First-principles data

| compound | case | theory | remark | result |
|---|---|---|---|---|
| amorphous SiO2 with 4.1 OH per nm² | MoO2Cl2 adsorbed on a full inhibitor layer of hexamethyldisilazane (bound by SiMe3(NHSiMe3) + H* → SiC3H9* + SiC3H11N; 2.8 per nm²), 1.45 nm² cell, gas at 10 Pa | transition-state theory on r2SCAN+rVV10 | not checked against measurements; one patch of a glass that a learned potential made; the slab has a lower form; with estimated vibrations | log10 of the equilibrium fractional coverage by the intact molecule at 400 °C, ignoring reactions -10.2 |
| bare Ru(0001) surface | (diisopropylamino)silane adsorbed on a full inhibitor layer of (dimethylamino)trimethylsilane (bound by SiMe3(NMe2) → SiC5H14N* + ½ H2; 1.9 per nm²), 1.57 nm² periodic slab, gas held at 10 Pa | transition-state theory on rev-vdW-DF2//r2SCAN+rVV10 | not checked against measurements; with estimated vibrations | log10 of the equilibrium fractional coverage by the intact molecule at 250 °C, ignoring reactions -9.8 |
| a-Si3N4 with 4.3 NH2/nm² and 4.3 NH/nm² | Mo(CO)6 adsorbed on a full inhibitor layer of 2,2,6,6-tetramethyl-3,5-heptanedione (enol) (bound by Hthd + NH2* → C11H19O2* + NH3; 1.7 per nm²), 1.16 nm² periodic slab, gas held at 10 Pa | transition-state theory on rev-vdW-DF2//r2SCAN+rVV10 | not checked against measurements; one patch of a glass that a learned potential made; the slab has a lower form; with estimated vibrations | log10 of the equilibrium fractional coverage by the intact molecule at 250 °C, ignoring reactions -10.0 |
| bare W(110) surface | bis(ethylbenzene)molybdenum adsorbed on a full inhibitor layer of butylphosphonic acid (bound by BuPO3H2 → PC4H10O3* + ½ H2; 5.4 per nm²), 1.48 nm² periodic slab, gas held at 10 Pa | transition-state theory on optB88-vdW//r2SCAN+rVV10 | not checked against measurements; with estimated vibrations | log10 of the equilibrium fractional coverage by the intact molecule at 250 °C, ignoring reactions -6.8 |